IrP2 [P21/c], (010) surface, 14.5 Å film
functional: LDA
remark: doubtful: it includes the strain energy of another functional's geometry
surface formation energy: 2.10 J/m2

Pu [Fddd], (010) slab, film 12.4 angstroms in thickness
functional: r²SCAN
surface formation energy: 2.09 J/m2

Ga5Ge [Cmmm], (100) slab, film 11.7 angstroms in thickness
functional: vdW-DF3-opt2
remark: doubtful: it includes the strain energy of another functional's geometry
surface formation energy: 0.52 J/m2

RhCs4O4 [I4/m], (100) slab, film 17.2 angstroms in thickness
functional: PBEsol
remark: not the ground state
surface formation energy: 0.33 J/m2

Al4Cu3Mn [P4/mmm], (110) slab, film 8.2 angstroms in thickness
functional: HSE06
remark: doubtful: it includes the strain energy of another functional's geometry
surface formation energy: 0.99 J/m2

Sc4RhCu2Ga [R-3m], (10-10) surface, 5.3 Å film
functional: r²SCAN
surface formation energy: 1.59 J/m2

CuBaAs [P2_13], (001) slab, film 9.9 angstroms in thickness
functional: PBEsol
surface formation energy: 0.69 J/m2

Ag4Al [I4/m], (110) surface, 9.0 Å film
functional: PBEsol
surface formation energy: 1.29 J/m2

Ra2TeF2 [I4/mmm], (101) surface, 8.5 Å film
functional: HSE06
surface formation energy: 0.43 J/m2

Cs2OsO2Cl4 [I4/mmm], (100) surface, 7.2 Å film
functional: PBEsol
surface formation energy: 0.09 J/m2

MgRh2Si [Fm-3m], (110) surface, 8.4 Å film
functional: PBEsol
surface formation energy: 1.59 J/m2

Pb3SSeTe [C2/m], (110) slab, film 12.4 angstroms in thickness
functional: optB86b-vdW
remark: doubtful: it includes the strain energy of another functional's geometry
surface formation energy: 0.44 J/m2

Sn2NiPd [P-3m1], (11-20) slab, film 8.0 angstroms in thickness
functional: PBEsol
surface formation energy: 1.31 J/m2

Pd2Sc3 [P4/mmm], (110) slab, film 9.2 angstroms in thickness
functional: SevenNet-l3i5 (machine-learned potential)
surface formation energy: 0.91 J/m2

CaRbCO3F [P-6m2], (11-20) slab, film 7.7 angstroms in thickness
functional: r2SCAN+D3(BJ)-ATM
surface formation energy: 0.58 J/m2

LuLaO3 [P6_3/mmc], (11-20) slab, film 3.8 angstroms in thickness
functional: HSE06
surface formation energy: 0.98 J/m2

AlAgZr [P6_3/mmc], (11-20) slab, film 6.8 angstroms in thickness
functional: MS0
remark: doubtful: it includes the strain energy of another functional's geometry
surface formation energy: 1.64 J/m2

AgSnSb [F-43m], (110) surface, 4.8 Å film
functional: SevenNet-0 (machine-learned potential)
surface formation energy: 0.27 J/m2

InCdLiSe3 [Cm], (010) slab, film 6.3 angstroms in thickness
functional: MACE-MPA-0 (machine-learned potential)
surface formation energy: 0.35 J/m2

SnCuBa [C2/m], (010) slab, film 4.4 angstroms in thickness
functional: HSE06
remark: doubtful: it includes the strain energy of another functional's geometry
surface formation energy: 0.74 J/m2

AlGaBa [P4/nmm], (100) slab, film 8.9 angstroms in thickness
functional: SCAN+rVV10
remark: doubtful: it includes the strain energy of another functional's geometry
surface formation energy: 0.87 J/m2

NiCrP [Pnma], (001) slab, film 10.0 angstroms in thickness
functional: r²SCAN
remark: not the ground state; doubtful
surface formation energy: 1.87 J/m2

CuV2O6 [P-1], (110) surface, 12.8 Å film
functional: WC
remark: doubtful: it includes the strain energy of another functional's geometry
surface formation energy: 0.76 J/m2

SnAlMg4 [P4/mmm], (101) slab, film 7.7 angstroms in thickness
functional: r²SCAN
surface formation energy: 0.51 J/m2